Calculated properties

According to LAK on r2SCAN geometries, an O atom (bonded to 2 Ga and 1 Zn; 2.76 Å from the defect) at an O vacancy holding one H (charge -1; as H on metal; the missing O was bonded to 1 In, 1 Ga and 1 Zn; nearest metals In at 1.6 Å, Zn at 1.9 Å, Ga at 2.1 Å, Ga at 3.1 Å and Ga at 3.3 Å) in amorphous In-Ga-Zn oxide (In:Ga:Zn = 1:2:1) (remark: such values missed their lab check; a learned potential made the glass; it may ionize in a larger cell; metals trap two of the electrons, and in HSE06 such forms are almost never as stable as charge +1; includes a lasting rearrangement of the glass) has a ¹⁷O NMR quadrupolar coupling parameter C_Q of 4.48 MHz.

At the ωB97X-D3(BJ) level, the transition state of the gas-phase ligand exchange Ru(CH2CHCH2)2(cod) + BH3 → RuH(CH2CHCH2)(cod) + BH2CH2CHCH2 (singlet path, step 1 of 2; cod: 1,5-cyclooctadiene) shows an interatomic distance R(Ru-C) for the bond cleaved during the reaction of 2.21 Å, a MBO of the Ru–C bond that breaks in the reaction of 1.36, an interatomic distance R(B-H) for the bond cleaved during the reaction of 1.20 Å, a MBO of the B–H bond that breaks in the reaction of 0.92, a Ru–H distance (bond formed in the reaction) of 2.87 Å and a ruthenium-hydrogen bond order from Mayer analysis for the bond that the reaction forms of 0.00.

At the harmonic transition-state theory on r2SCAN+rVV10//rev-vdW-DF2 level, the decomposition of SiH2I2* to SiHI2* + H* over Ni/Si-terminated NiSi(111) in the presence of coadsorbed PF3 (2.6 nm⁻²) (simulation cell of 1.16 nm² in the surface plane) (remark: the same calculation in rev-vdW-DF2 missed its lab check on clean surfaces' barriers; an adsorbed state may be short-lived; the barrier may be too high, as the path starts above the reactants' lowest state; the layer rearranges into a higher form than its reference, and a lower one may exist) shows a log10 of the reverse rate constant in s⁻¹ at 300 °C, per site at unit coverages of -7.7.

At the optB88-vdW//rev-vdW-DF2 level, the reaction cyclo[CCHCHCHCH]* → CHCHCHCHC* on Si/Ti-terminated C54-TiSi2(131) (axes a < b < c) (remark: not checked against measurements) shows a ΔE_rxn (species adsorbed separately) of 0.48 eV.

According to r2SCAN, the recoil ejection of S from the surface of initially bare Mo(100), then modified (added S: 15.2 per nm²) (kick along the outward normal to the S atom, which has 3 S-Mo bonds to the surface and is outermost, 0.79 nm² cell at 0 K) has a mean length of its S–Mo bonds with the surface prior to the kick of 2.40 Å, a pre-kick Bader charge of the kicked S of -0.62 e and an average QTAIM charge of the Mo atoms directly bonded to it before the impulse of 0.78 e.

According to RPBE, Ta at the Σ13 (320)[001] symmetric tilt grain boundary in fcc Cu (one solute atom per 0.69 nm²) (remark: only its sign in r2SCAN was checked against measurements) has a Rice-Wang strengthening energy per solute atom (positive = strengthening, negative = embrittling), solute left at its as-cleaved site of 1.59 eV.

According to HSE06 on r2SCAN geometries, an extra Co atom in amorphous GeS2 (mean over cells' lowest sites) (remark: not checked against measurements; a learned potential made the glass; the guest binds to a flaw of the glass in some cells) has a (-/0) acceptor level above the valence band of 1.66 eV.

According to PBEsol on HSE06 geometries, Sn substituting for La in A-type La2O3 (charge 0, spin 1/2, about C3v symmetry, nucleus: La with 7 O at 2.35 to 2.78 Å, 6.43 Å from the atom with the most spin) (remark: this charge is never the stable one; the isotropic part lacks core polarization) has a ¹³⁹La isotropic hyperfine coupling constant of 10.2 MHz and an axial component T of the ¹³⁹La A-tensor (A∥ = a_iso + 2T) of 0.27 MHz.

According to PBEsol, the band of the O-H stretch of OH bonded to Si (3 modes per cell) at the reacting site before the step O-H* + SiMe3(NMe2) → O-SiMe3* + HNMe2 on Si0.5Ge0.5(100) with each dimer bearing OH at its Si end and H at its Ge end, on alternating sides from dimer to dimer along the row (lateral cell size 1.2 nm²) (remark: not checked against measurements; one random arrangement of the alloy) has an IR intensity per cell from the dynamic dipole normal to the surface of 42 km/mol.

According to RPBE//r2SCAN+rVV10, the ligand transfer F* + SiHCl(CH3)2 → H* + SiFCl(CH3)2, which hands H to a top Si atom (originally bonded to 3 O and 1 F) on am-SiO2 with 4.1 F per nm² of surface (lateral cell area of 1.45 nm²) (remark: not checked against measurements; one patch of a glass that a learned potential made; the surface is metastable, as it has a lower form) has an E_ads before reaction (negative = bound) of 0.30 eV, a net reaction energy including product desorption, relative to the separated reactants of -0.06 eV, a reaction energy from the separated reactants to the adsorbed products, before desorption of 0.58 eV and a desorption energy of the product molecule of -0.64 eV.

According to LAK on r2SCAN geometries, an O atom (bonded to 4 In; 3.28 Å from the defect) at an O vacancy (charge 0; the missing O was bonded to 4 In; nearest metals In at 1.8 Å, In at 1.9 Å, In at 2.2 Å, In at 2.9 Å and In at 3.5 Å) in amorphous In2O3 (a-In2O3) (remark: such values missed their lab check; a learned potential made the glass; it may ionize in a larger cell) has a ¹⁷O NMR quadrupolar coupling parameter C_Q of 2.54 MHz.

At the r2SCAN+rVV10 level, C2H4/MgO(100), clean surface (0.71 intact molecules per nm²) shows a q_ads (Bader, net) of -0.03 e and a VL shift upon adsorption of -0.08 eV.

At the PBEsol level, an Ag monomer at a close-packed step on Pt(100) shows an energy change for attachment to the step from the lower terrace, relative to the terrace site of -0.174 eV.

According to harmonic transition-state theory on rev-vdW-DF2, the reaction Si3H8* → SiH3SiH2SiH2* + H* on Si-terminated MnP-type RhSi(011) (axes b < a < c) precovered with 12.6 Si per nm² (1.58 nm² cell) (remark: this method missed its lab check on clean surfaces' barriers; the search may have missed a lower arrangement of the layer) has a log10 k_fwd (s⁻¹) at 200 °C of 9.0, a log10 k_fwd (s⁻¹) at 300 °C of 9.4, a log10 k_fwd (s⁻¹) at 400 °C of 9.8, a log10 of the reverse rate constant in s⁻¹ at 300 °C, per site at unit coverages of 3.6 and a log10 γ at 300 °C, γ = reaction probability per gas-surface collision of -2.2.

According to rev-vdW-DF2, Rh(EtCp)(CO)2 adsorbed on Rh(111) precovered with 5.7 NH per nm² (1.57 nm² cell) has a shortest Rh(adsorbate)–Rh(surface) bond length of 2.70 Å, a shortest C–Rh bond length between adsorbate and surface of 1.94 Å, a maximum C-C bond length within the adsorbate of 1.53 Å, a longest Rh-C bond length in the adsorbate of 2.33 Å and an intra-adsorbate C–O bond length of 1.19 Å.

According to harmonic transition-state theory on RPBE//rev-vdW-DF2, the reaction Al(CH3)2Cl* → Al(CH3)Cl* + CH3* on Al/Ni-terminated NiAl(110) precovered with 2.4 dmap per nm² (1.64 nm² cell, dmap: 1-dimethylamino-2-propoxide) (remark: the layer has a lower arrangement that the search missed; the barrier may be too high, as the path starts above the reactants' lowest state; the layer rearranges into a higher form than its reference, and a lower one may exist; may be too fast, as any rise to the separated fragments isn't counted) has a log10 k_fwd (s⁻¹) at 200 °C of 6.0, a log10 k_fwd (s⁻¹) at 300 °C of 7.1 and a log10 k_fwd (s⁻¹) at 400 °C of 7.9.

According to r2SCAN+rVV10, a top Al atom (originally bonded to 6 F) carrying 1 NH3 on (01-12) surface of α-AlF3 at its hexacoordinate site (lateral cell area of 1.92 nm²) (remark: a state may be metastable) has a Bader partial charge on the aluminum atom of 2.64 e, a Σq_Bader over the ligands of 0.06 e, an outward movement of the Al atom of -0.08 Å, a minimum Al-surface bond length of 1.77 Å and a number of remaining Al–surface bonds of 5.

At the DD-PBE0 on HSE06 geometries level, interstitial Fe in diamond-cubic Ge (Fd-3m) (at the measured lattice, charge +1, spin 3/2, about C3v symmetry, nucleus: Ge with 4 Ge at 2.43 to 2.44 Å, 4.99 Å from the atom with the most spin) shows a net unpaired spin inside the atomic Voronoi polyhedron of 0.023 electrons.

At the RPBE on r2SCAN geometries level, Pt migration by the vacancy mechanism in Ti2AlC (P63/mmc) (on Al's site, paired with a vacancy of Al) (remark: not checked against measurements; activation energies built on it missed their lab check) shows a barrier to migration parallel to the (001) plane of 0.86 eV and a peak energy of the highest impurity–vacancy exchange step, measured from the most strongly bound impurity–vacancy pair of 0.23 eV.

At the HSE06-D3(BJ) on r2SCAN+rVV10 geometries level, a vertical heterostructure of one SnS2 monolayer on one polar α-In2Se3-type Al2Se3 monolayer ((1×1)/(1×1) heterostructure, polar layer lattice-matched by strain and polarized away from the SnS2 on its six-coordinate side) (remark: not checked against measurements) shows an out-of-plane electrostatic potential difference Δφ, vacuum above minus below of -2.070 V.

At the rev-vdW-DF2 level, Co(CO)3(NO) adsorbed on Al/Co-terminated CoAl(110) precovered with 4.4 CH3 per nm² (0.91 nm² cell) (remark: the layer rearranges into a higher form than its reference, and a lower one may exist) shows a shortest Co(adsorbate)–Co(surface) bond length of 2.46 Å, a shortest Co–Al bond length between adsorbate and surface of 2.77 Å, a shortest C–Co bond length between adsorbate and surface of 1.81 Å, a shortest N–Al bond length between adsorbate and surface of 1.84 Å, a shortest N–Co bond length between adsorbate and surface of 1.86 Å and a shortest O–Al bond length between adsorbate and surface of 1.83 Å.

According to binary-encounter-Bethe (BEB) theory on G0W0 levels//ωB97X-D3(BJ), gaseous FeOCl (name: chlorooxoiron) (remark: not checked against measurements; a ground state's spin is unsure) has a total EI cross section (12 eV) of 0.0912 Å², a total EI cross section (15 eV) of 1.05 Å², a total EI cross section (20 eV) of 2.77 Å², a total EI cross section (30 eV) of 5.16 Å², a total EI cross section (50 eV) of 7.38 Å² and a total EI cross section (70 eV) of 8.04 Å².

At the r2SCAN level, an O atom (bonded to 2 In and 2 Zn; 2.75 Å from the defect) at an O vacancy (charge 0; the missing O was bonded to 3 In and 2 Zn; nearest metals Zn at 1.6 Å, In at 1.9 Å, In at 2.4 Å, Zn at 2.4 Å and In at 2.7 Å) in a-In-Zn-O (cation ratio In:Zn = 1:2) (remark: such values missed their lab check; a learned potential made the glass; includes a lasting rearrangement of the glass) shows a ¹⁷O NMR quadrupolar coupling parameter C_Q of 1.63 MHz and an electric-field-gradient (EFG) asymmetry η of 0.81.

At the ωB97M-V/SMD//B3LYP-D4 with no outer waters level, the aqueous conversion of [Ce(H3SiO4)2(H2O)6]⁺ (square antiprismatic, doublet, ligand bound by 2 O, protonated at O ×6) to [Ce(H3SiO4)2(H2O)4]⁺ (octahedral, doublet, ligand bound by 2 O, protonated at O ×6) (balanced by liquid water; ligand, in any protonation state: silicate) (remark: not checked against measurements) shows a standard Gibbs energy change at 25 °C of 11.4 kJ/mol.

At the r2SCAN level, the tantalum silicide TaSi2 (P6222) (C40-type, sheared along [0001] on the (11-20) plane, remaining stresses relaxed to zero) shows a strain along the plane normal under 1.4% shear of 0.0 %, a strain along the plane normal under 3.5% shear of 0.1 %, a strain along the plane normal under 7% shear of 0.2 %, a strain along the plane normal under 10.5% shear of 0.4 %, a strain along the plane normal under 14% shear of 0.8 % and a strain along the plane normal under 17.5% shear of 1.2 %.

According to all-electron r2SCAN ΔSCF on r2SCAN+rVV10 geometries, an F atom (bonded to C; one of 3 alike) of gaseous trifluoroiodomethane (CF3I) (isolated molecular species) has a F 1s core-level shift (CLS) from the line of F bound to H in gas-phase HF of 0.29 eV.

At the HISS level, Si-site Zn near the a-SiO2/a-InGaZnO4 interface (1.0 Å deep in the a-SiO2 layer measured from interface 1, bonded to 4 O) (remark: one site in one model; a metastable level in HSE06; includes a wider rearrangement of the stack; involves a charge at which the stack's own anions bond to each other; not converged with the cell's size; the same calculation in HSE06 missed its lab check) shows a thermodynamic charge-state transition energy (+1/0) measured from the valence band top of amorphous InGaZnO4 of 3.48 eV.

At the HSE06 level, Ti on Hf's site next to Zr on Hf's site in monoclinic HfO2 (P21/c) (charge -2, spin 1, about C1 symmetry, nucleus: Ti with 7 O at 2.14 to 2.34 Å, part of the defect and with the most spin) (remark: transition-metal guests' couplings missed their lab check; the orbital term is left out, and may be large) shows a ⁴⁷Ti anisotropic hyperfine coupling b (A∥ = a + 2b) of -3.02 MHz.

At the optB88-vdW//rev-vdW-DF2 level, adsorbed Co(CH3N(CH3)CH2CHN(CH3)CH3)Cl2 on the mixed Co–Si-terminated (110) facet of CoSi2 (remark: the same calculation in rev-vdW-DF2 missed its lab check; some starts fell apart, so it may be short-lived) shows a ΔEf (vs. Co(s), CH4(g), NH3(g), HCl(g), H2(g)) of 2.74 eV.

At the r2SCAN+rVV10 level, the short-circuited Rh/o-Hf0.5Zr0.5O2/Rh heterostructure (polar Pca2_1 phase, all layers (111)-oriented) (6 cation planes thick, ordered alloy, fcc Rh strained to fit the film, abrupt single-domain model, polarization counted from cubic fluorite, with 1/2 O removed and 1/2 F added for each outermost cation at its top interface, at the top electrode) (remark: this method missed its lab check; includes any change in the interface's bonding) shows an electron barrier with polarization pointing away from the electrode minus that with it pointing toward the electrode of -0.24 eV and an effective interfacial screening length of -0.031 Å.

According to r2SCAN, an H atom (of a hydroxyl; nearest O at 0.975 and 2.21 Å; its O has Zn at 2.02 Å (which has 4 O), Zn at 2.06 Å (5 O), Zn at 2.06 Å (4 O)) at interstitial H (charge +1; as a hydroxyl; nearest metals Zn at 2.4 Å, Zn at 2.4 Å, Zn at 2.5 Å, Zn at 2.6 Å and Zn at 2.8 Å) in amorphous Ga-Zn oxide (Ga:Zn = 1:5) (remark: such values missed their lab check, which had only other elements; a learned potential made the glass; includes a lasting rearrangement of the glass) has a C_Q (e²qQ/h) of ²H of 0.272 MHz and an electric-field-gradient (EFG) asymmetry η of 0.02.

According to TASK on r2SCAN geometries, AlSb (F-43m) with Mg on 6.25% of the Al sites (1.1×10²¹ cm⁻³) (periodic array of neutral dopants, at the undoped r2SCAN+rVV10 lattice, no spin-orbit coupling) (remark: the same calculation in HSE06 missed its lab check) has a calculated shift in bandgap energy from the undoped to the doped crystal (host-like band edges) of -0.016 eV.